DFT results

ωB97M-V//ωB97X-D3(BJ) gives gaseous Si(SiH3)Cl (name: chloro(silyl)silicon) a weight of Si-centered 3p orbitals in the vertical-ionization hole orbital of 60 %, a weight of Si-centered 3s orbitals in the vertical-ionization hole orbital of 15 %, a weight of Cl-centered 3p orbitals in the vertical-ionization hole orbital of 13 %, a weight of H-centered 1s orbitals in the vertical-ionization hole orbital of 6 %, a residual weight of the vertically ionized orbital after projecting out the occupied free-atom shells of 5 % and an rms radius of the hole orbital for vertical ionization of 2.0 Å.
ωB97M-V//ωB97X-D3(BJ) gives gaseous Si(vinyl)F (name: fluoro(vinyl)silicon) a weight of Si-centered 3p orbitals in the vertical-ionization hole orbital of 37 %, a weight of Si-centered 3s orbitals in the vertical-ionization hole orbital of 28 %, a weight of C-centered 2p orbitals in the vertical-ionization hole orbital of 16 %, a weight of F-centered 2p orbitals in the vertical-ionization hole orbital of 7 %, a weight of H-centered 1s orbitals in the vertical-ionization hole orbital of 5 % and an rms radius of the hole orbital for vertical ionization of 1.7 Å.
ωB97M-V//ωB97X-D3(BJ) predicts that gaseous Hf(SiMe3)(OMe)3 (name: trimethoxo(trimethylsilyl)hafnium) has a weight of Si-centered 3p orbitals in the vertical-ionization hole orbital of 43 %, a weight of Hf-centered 5d orbitals in the vertical-ionization hole orbital of 17 %, a weight of C-centered 2p orbitals in the vertical-ionization hole orbital of 11 %, a weight of Hf-centered 6s orbitals in the vertical-ionization hole orbital of 10 %, a weight of H-centered 1s orbitals in the vertical-ionization hole orbital of 8 % and a residual weight of the vertically ionized orbital after projecting out the occupied free-atom shells of 5 %.
ωB97M-V//ωB97X-D3(BJ) gives gaseous SiEt2 (name: diethylsilicon) a weight of Si-centered 3p orbitals in the vertical-ionization hole orbital of 49 %, a weight of Si-centered 3s orbitals in the vertical-ionization hole orbital of 21 %, a weight of C-centered 2p orbitals in the vertical-ionization hole orbital of 16 %, a weight of H-centered 1s orbitals in the vertical-ionization hole orbital of 8 % and an rms radius of the hole orbital for vertical ionization of 1.8 Å.
ωB97M-V//ωB97X-D3(BJ) predicts that gaseous SiBr(OMe)2 (name: bromodimethoxosilicon) has a weight of Si-centered 3p orbitals in the vertical-ionization hole orbital of 29 %, a weight of Si-centered 3s orbitals in the vertical-ionization hole orbital of 26 %, a weight of O-centered 2p orbitals in the vertical-ionization hole orbital of 19 %, a weight of Br-centered 4p orbitals in the vertical-ionization hole orbital of 16 %, a residual weight of the vertically ionized orbital after projecting out the occupied free-atom shells of 5 % and an rms radius of the hole orbital for vertical ionization of 1.8 Å.
ωB97M-V//ωB97X-D3(BJ) gives gaseous SiCl2(OSiMe3) (name: dichloro(trimethylsiloxo)silicon) a weight of Si-centered 3p orbitals in the vertical-ionization hole orbital of 36 %, a weight of Cl-centered 3p orbitals in the vertical-ionization hole orbital of 27 %, a weight of Si-centered 3s orbitals in the vertical-ionization hole orbital of 26 %, a weight of O-centered 2p orbitals in the vertical-ionization hole orbital of 5 %, a residual weight of the vertically ionized orbital after projecting out the occupied free-atom shells of 5 % and an rms radius of the hole orbital for vertical ionization of 1.8 Å.
ωB97M-V//ωB97X-D3(BJ) gives gaseous Si(NMe2) (name: (dimethylamido)silicon) a weight of Si-centered 3p orbitals in the vertical-ionization hole orbital of 95 % and an rms radius of the hole orbital for vertical ionization of 1.7 Å.
ωB97M-V//ωB97X-D3(BJ) predicts that gaseous Si(OSiH3) (name: (siloxo)silicon) has a weight of Si-centered 3p orbitals in the vertical-ionization hole orbital of 91 %, a weight of O-centered 2p orbitals in the vertical-ionization hole orbital of 7 % and an rms radius of the hole orbital for vertical ionization of 1.7 Å.
ωB97M-V//ωB97X-D3(BJ) predicts that gaseous Ta(SiH3)Cl4 (name: tetrachloro(silyl)tantalum) has a weight of Si-centered 3p orbitals in the vertical-ionization hole orbital of 31 %, a weight of Ta-centered 5d orbitals in the vertical-ionization hole orbital of 27 %, a weight of Cl-centered 3p orbitals in the vertical-ionization hole orbital of 26 %, a weight of H-centered 1s orbitals in the vertical-ionization hole orbital of 7 %, a residual weight of the vertically ionized orbital after projecting out the occupied free-atom shells of 5 % and an rms radius of the hole orbital for vertical ionization of 2.0 Å.